ThCr2Si2-type SmIr2Si2 by DFT-r2SCAN -> volume per atom 16.8 A^3/atom